We ran PBEsol on B at the Σ5 (310)[001] symmetric tilt grain boundary in fcc Rh (one solute atom per 0.91 nm²) (remark: the same calculation in r2SCAN missed its lab check) and found that its min E_seg vs. interstitial solute in bulk Rh (E_seg < 0: segregation favored) is -1.28 eV. We ran r²SCAN+rVV10 on wurtzite AlN alloyed with Zn and Zr at 16.7% and 16.7% of the cation sites, respectively ((0001) film, equibiaxial strain +3%, one SQS realization, cell contents Al32Zn8Zr8N48) and found that its mean basal-plane Born effective charge of N (⊥ c) is -2.73 e and its Z*33(N), mean, with axis 3 along c is -2.98 e. We ran PBE0-D3(BJ)//ωB97X-D3(BJ) on the gas-phase dissociative electron attachment e⁻ + SiMe2(SMe) → SiMe(SMe) + CH3⁻ (remark: not checked against measurements) and found that its 0 K thermochemical limit for the reaction is 2.34 eV. We ran ωB97M-V/SMD//B3LYP-D4 on the third intermediate in the aqueous cleavage of the Ge-Ge bond of GeHF2-GeH3 (a cluster model of germanium) by HF2⁻ (3 further explicit waters, etchant at 1 mol/L, associative path; at this point: with the bond broken and a new group on the center) and found that its partial charge on the central Ge from IAO population analysis is 1.64 e and its leaving Ge atom charge (IAO) is -0.33 e. When a C atom (bonded to H, 2 C and Mg, and to Ru of the surface) of intact adsorbed MgCp2 on Ru(0001) slab with an ordered (2×2) overlayer of O adatoms in threefold hcp positions (¼ monolayer) (0.99 nm⁻² coverage) is calculated with PBEsol ΔSCF on r²SCAN+rVV10 geometries (remark: not checked against measurements; partly dissociated, with a bond stretched by over 18%), the core-level C 1s binding-energy shift (relative to C bonded to H, 2 C and Mg in gaseous MgCp2, after adding the adsorbate-free surface's work function) is -0.80 eV. We ran PBEsol + harmonic transition-state theory on rescaled r²SCAN geometries and vibrations on interstitial C (C_i) diffusion in CoAl (space group Pm-3m) (CH4/H2 atmosphere at 1 bar per gas, treated as a dilute solid solution with no compound precipitation) (remark: not checked against measurements; run without spin, though r2SCAN would give the crystal moments) and found that its log10 P (permeability in atoms/m/s, T = 100 °C) is -40.4, its log10 P (permeability in atoms/m/s, T = 400 °C) is -10.0 and its log10 P (permeability in atoms/m/s, T = 800 °C) is 4.3. We ran r²SCAN on Mg on Hf's site in monoclinic HfO2 (space group P21/c) (in its lowest form at each charge) (remark: not checked against measurements) and found that its (0/2-) defect level above the top of the valence band is 0.48 eV, its shift per unit pressure of the (0/-2) defect level measured from the valence band edge, ET − EV is 7 meV/GPa and its pressure coefficient of EC − ε(0/-2) is -2 meV/GPa. We ran r²SCAN ΔSCF on an O atom (neighbours Ga at 1.82 Å (which has 4 O), Zn at 2.05 Å (4 O), Zn at 2.12 Å (5 O), In at 2.18 Å (5 O); 2.57 Å from the defect) at an O vacancy (charge 0; the missing O was bonded to 2 In and 1 Ga; nearest metals In at 1.7 Å, In at 1.8 Å, Ga at 2.4 Å, In at 3.0 Å and Ga at 3.4 Å) in amorphous In-Ga-Zn-O (In:Ga:Zn = 3:2:1) (remark: not checked against measurements; a learned potential made the glass) and found that its O 1s XPS binding energy shift vs. the mean over O atoms in the defect-free film is 0.26 eV.